| compound | symmetry | system | theory | remark | result |
|---|---|---|---|---|---|
| tetragonal PtZrGe2 | No. 129 | - | DFT-HSE06 | - | calculated bandgap energy 0.00 eV |
| monoclinic Ga7Ti3 | No. 12 | - | SG4 | - | ΔHf -0.50 eV per atom |
| orthorhombic K4Cs2I5Br | No. 38 | - | PBEsol+D3(BJ) | - | calculated bandgap energy 3.68 eV |
| monoclinic C9H4ClN3S2 | No. 14 | - | optB86b-vdW | - | calculated bandgap energy 1.53 eV |
| tetragonal Ga2NiMgCa | No. 123 | under an applied pressure of 1.5 GPa | DFT-HSE06 | - | DOS near EF (about ±0.2 eV) 0.340 states/eV per atom |
| antiperovskite Sr3GeO | No. 62 | uniaxial strain ε = -2.4% along [010] | DFT-PBEsol | - | calculated bandgap energy 0.22 eV |
| triclinic C22H18O2 | No. 2 | - | HSE06+D3(BJ) | - | calculated bandgap energy 3.08 eV |
| monoclinic PdCuAg2K2S4 | No. 8 | - | DFT-PBEsol | - | ΔHf -0.45 eV per atom |
| rhombohedral Cd4S3 | No. 166 | - | r2SCAN+SOC | doubtful: it includes the strain energy of another functional's geometry | ΔHf -0.54 eV per atom |
| PbPd6Bi | P4/mmm | - | SevenNet-0 (machine-learned potential) | - | ΔHf -0.27 eV per atom |
| CaZnV2O7 | C2 | - | DFT-HSE06 | - | mean distance between the zinc site and the 6 closest atoms 2.137 Å |
| hexagonal AlAuSc | No. 190 | (10-10)-plane biaxial strain: +0.8% | DFT-HSE06 | - | DOS near EF (about ±0.4 eV) 0.350 states/eV per atom; average in-plane stress (σxx + σyy)/2 (tensile > 0) 1.476 GPa |
| cubic MnRb2I6 | No. 225 | keeping the K2MnI6 lattice | DFT-r2SCAN | - | magnetic moment per atom 0.35 μB/atom |
| hexagonal MoP2 | No. 191 | - | PBEsol+DMFT | - | largest lasting magnetic moment of any d shell in the paramagnetic regime 0.183 μ_B; instantaneous d-shell moment (maximum over sites) 1.758 μ_B; ratio of the quasiparticle effective mass to the band mass 1.129 |
| hexagonal Al3AuCoPdHf3 | No. 174 | - | BEEF-vdW | - | mean atomic volume 17.3 A^3/atom |
| orthorhombic ZnCu2Ni6 | No. 69 | - | DFT-PBEsol | without LO-TO splitting | top zone-centre optical mode 271 cm^-1 |
| MgInMnCl6 | P312 | - | DFT-r2SCAN | - | magnetic moment per atom 0.45 μB/atom |
| tetragonal Mn4HfSc | No. 123 | keeping the ScTiMn4 lattice | DFT-PBEsol | - | magnetic moment per atom 0.00 μB/atom |
| rhombohedral Ca2N | No. 166 | - | vdW-DF3-opt2 | without LO-TO splitting | top zone-centre optical mode 407 cm^-1 |
| Sc6MnTeSe | P-62m | - | DFT-r2SCAN | - | ΔHf -0.75 eV per atom |
| Cu4P2O9 | Pnma | on the lattice of Ni4P2O9 | DFT-r2SCAN | - | magnetic moment per atom 0.27 μB/atom |
| monoclinic TlSeS | No. 14 | - | DFT-r2SCAN | - | mean atomic volume 29.7 A^3/atom |
| hexagonal TaGe | No. 194 | - | DFT-PBEsol | - | min. optical phonon freq. at Γ (imag. as negative) 36.61 cm^-1 |
| trigonal Ga2Mn4GeC | No. 164 | - | DFT-PBEsol | - | DOS near EF (about ±0.2 eV) 0.704 states/eV per atom; spin polarisation in the vicinity of the Fermi level -21.45 %; largest single-site spin moment (m_max) 2.513 μ_B |